Calculated properties

With HSE03, we obtain for a (10-10) film of Ag5Al (about 9 Å thick ({11-20} on the underlying hexagonal axes), with Au for the outermost Ag) a work function of 4.85 eV. Calculations on V5S8 (space group No. 12) with HSE06 yield a theoretical band gap of 0.79 eV.